{"compound": "Al(C2H5)F2(a) → Al(C2H5)F(a) + F(a) on the Al-terminated (100) face of NiAl", "method": "optB88-vdW//rev-vdW-DF2", "remark": "the same calculation in rev-vdW-DF2 missed its lab check", "activation barrier from the adsorbed reactant [eV]": 0.40, "energy of the transition state relative to the gas-phase reactant [eV]": -2.25}
{"compound": "the reaction H2O* → OH* + H* on Mo(110) precovered with 6.2 I per nm²", "system": "1.12 nm² cell", "method": "optB88-vdW//rev-vdW-DF2", "remark": "the same calculation in rev-vdW-DF2 missed its lab check on clean surfaces' barriers", "activation barrier from the adsorbed reactant [eV]": 0.67, "reverse activation barrier from the separately adsorbed products [eV]": 1.79, "energy of the transition state less that on the clean surface, both relative to the gas [eV]": 0.42}
{"compound": "reaction Ru(C6H6)(tmm)* → Ru(C6H6)* + tmm* on Ru(0001) precovered with 10.1 H per nm²", "system": "1.59 nm² cell, tmm: trimethylenemethane", "method": "RPBE//rev-vdW-DF2", "remark": "the barrier may be too high, as the path starts above the reactants' lowest state; the search may have missed a lower arrangement of the layer; the path may rise further; only an estimate, as no saddle converged; the reactant is unbound in this method, so this means little", "activation barrier from the adsorbed reactant [eV]": 0.41}
{"compound": "bond scission in adsorbed SiClF3 yielding SiF3* + Cl* on the Ni/Si termination of NiSi(010) (Miller indices for b < a < c)", "method": "RPBE//rev-vdW-DF2", "remark": "the reactant is unbound in this method, so this means little", "activation barrier from the adsorbed reactant [eV]": 0.72}
{"compound": "SiHCl2* → SiHCl* + Cl* on Rh(100)", "method": "RPBE//rev-vdW-DF2", "remark": "further bonds break past the saddle", "activation barrier from the adsorbed reactant [eV]": 0.03}
{"compound": "CH2CCH* → CHCCH* + H* on Ir(100)", "method": "RPBE//rev-vdW-DF2", "activation barrier from the adsorbed reactant [eV]": 1.31}
{"compound": "reaction Co(iPr-amd)2* → Co(CH3CH(CH2)NC(CH3)NCH(CH3)CH3)(iPr-amd)* + H* on Co/Si-terminated CoSi(100) precovered with 14.1 Si per nm²", "system": "1.56 nm² cell, iPr-amd: N,N'-diisopropylacetamidinate", "method": "r²SCAN+rVV10//rev-vdW-DF2", "remark": "the same calculation in rev-vdW-DF2 missed its lab check on clean surfaces' barriers; the surface itself rearranges; DFT didn't follow the whole path; the slab's lower magnetic state isn't used; may be bound too weakly, as this method favours another spin", "activation barrier from the adsorbed reactant [eV]": 2.29, "energy of the transition state relative to the gas-phase reactant [eV]": 0.61}
{"compound": "SiHCl3* → SiHCl2* + Cl* on the Si-terminated tetragonal MoSi2(112) surface with 4.0 PF3/nm² preadsorbed", "system": "periodic surface cell of 1.24 square nanometres", "method": "r²SCAN+rVV10//rev-vdW-DF2", "remark": "the same calculation in rev-vdW-DF2 missed its lab check on clean surfaces' barriers; an adsorbed state may be short-lived; the layer has a lower arrangement that the search missed; the search may have missed a lower arrangement of the layer; only an estimate, as no saddle converged", "activation barrier from the adsorbed reactant [eV]": 0.74}
{"compound": "reaction HfCpNCl* → HfCpN* + Cl* on Hf/N-terminated HfN(100)", "method": "RPBE//rev-vdW-DF2", "activation barrier from the adsorbed reactant [eV]": 0.77}
{"compound": "the reaction Ni(CH2CHCH)* → Ni* + CH2CHCH* on Al-terminated Ni2Al3(10-11)", "method": "r²SCAN+rVV10//rev-vdW-DF2", "remark": "the same calculation in rev-vdW-DF2 missed its lab check", "activation barrier from the adsorbed reactant [eV]": 0.60}
{"compound": "the reaction Ru(dmbd)(CO)2* → Ru(dmbd)(CO)* + CO* on Al/Ru-terminated RuAl(110)", "system": "dmbd: 2,3-dimethylbutadiene", "method": "optB88-vdW//rev-vdW-DF2", "remark": "the same calculation in rev-vdW-DF2 missed its lab check", "activation barrier from the adsorbed reactant [eV]": 0.25}
{"compound": "reaction Al(N(CH3)2)3* → Al(N(CH3)2)2* + N(CH3)2* on Al-terminated θ-CuAl2(001) precovered with 2.2 hfac per nm²", "system": "1.83 nm² cell, hfac: hexafluoroacetylacetonate", "method": "RPBE//rev-vdW-DF2", "remark": "the surface itself rearranges; the layer rearranges into a higher form than its reference, and a lower one may exist; the layer has a lower arrangement that the search missed; the search may have missed a lower arrangement of the layer; the reactant is unbound in this method, so this means little", "activation barrier from the adsorbed reactant [eV]": 1.78}